r2SCAN+rVV10 predicts that polar orthorhombic (Pca21) HfO2 with Mg on 3.12% of the cation sites and compensating vacancies on 1.56% of the O sites ((001) film at +3% biaxial strain, one quasi-random Hf31MgO63 cell, uniform polarization reversal with oxygen crossing the cation planes, through Pbcm) has a transition-state cell volume normalised by the number of cation sites of 33.35 Å^3 and a calculated energy band gap (at the transition state) of 3.52 eV.
r2SCAN+rVV10 gives Sr-substituted polar orthorhombic HfO₂ with Sr on 9.38% of cation sites and 4.69% of the O sites vacant to compensate it (stress-free, one quasi-random Hf29Sr3O61 cell) (remark: the polar phase is strongly distorted) a crystal volume per cation-sublattice site of 34.09 Å^3 and a mean polar off-site displacement of the anion sublattice from fluorite of 0.202 Å.
r2SCAN+rVV10 predicts that wurtzite Al₀.₆₇Sc₀.₃₃N alloyed with Ga at 33.3% of the cation sites (stress-free, one quasi-random Sc16Al16Ga16N48 cell, uniform polarization reversal through the layered hexagonal structure) has a transition-state cell volume normalised by the number of cation sites of 22.59 Å^3, a transition-state c/a ratio of 1.281 and a calculated energy band gap (at the transition state) of 2.13 eV.
r2SCAN+rVV10 predicts that Be-substituted polar orthorhombic HfO₂ with Be on 6.25% of cation sites and 3.12% of the O sites vacant to compensate it (stress-free, one quasi-random Hf30Be2O62 cell) has a crystal volume per cation-sublattice site of 33.06 Å^3 and a mean polar off-site displacement of the anion sublattice from fluorite of 0.220 Å.
r2SCAN+rVV10 gives orthorhombic Pca2_1 HfO₂ with Y and Sc on 3.12% and 3.12% of the cation sites and compensating V_O on 1.56% of the O sites (stress-free, one quasi-random Hf30YScO63 cell, uniform polarization reversal with the polar and spacer layers swapping roles) (remark: another path to the same state is lower) a transition-state cell volume normalised by the number of cation sites of 35.46 Å^3 and a calculated energy band gap (at the transition state) of 4.17 eV.
r2SCAN+rVV10 gives centrosymmetric orthorhombic (Pbcn) HfO₂ with Sc dopants on 12.5% of the metal sites and dopant-compensating vacancies on 3.12% of the O sites (stress-free, one quasi-random Hf28Sc4O62 cell) a crystal volume per cation-sublattice site of 36.06 Å^3.
r2SCAN+rVV10 gives polar orthorhombic (Pca21) HfO₂ with Ba on 6.25% of the cation sites and Mo on 6.25% of the cation sites (stress-free, one quasi-random Hf28Ba2Mo2O64 cell) a crystal volume per cation-sublattice site of 34.17 Å^3 and a mean polar off-site displacement of the anion sublattice from fluorite of 0.265 Å.
r2SCAN+rVV10 gives monoclinic (P21/c) Hf0.5Zr0.5O2 with Sr on 6.25% of the cation sites and compensating vacancies on 3.12% of the O sites (clamped to the polar phase's (111) plane at 0% biaxial strain, in its own lowest orientation, one quasi-random Hf15Zr15Sr2O62 cell) (remark: the monoclinic phase is strongly distorted) a crystal volume per cation-sublattice site of 35.75 Å^3 and a (σxx + σyy)/2 with z along the plane normal, tensile positive of 2.6 GPa.